DFT results

Q: What does DFT (PBE) give for intermetallic Ca3LaSn2 (No. 164) (remark: doubtful: the cell and its end members may not have kept one structure)?
A: The enthalpy of mixing ΔH_mix from the P63/mmc end members La2Sn and Ca2Sn is 22.71 meV per atom.